First-principles data

r2SCAN+rVV10 run on amorphous SiO2 with 4.1 OH per nm², bis(ethylbenzene)molybdenum adsorbed on a full inhibitor layer of trimethoxy(propyl)silane (bound by Si(nPr)(OMe)3 + H* → SiC5H13O2* + CH4O; 2.8 per nm²), less one molecule per cell,, 1.45 nm² cell (remark: not checked against measurements; one patch of a glass that a learned potential made; the slab has a lower form) finished: molecular adsorption energy (negative if bound) = -0.91 eV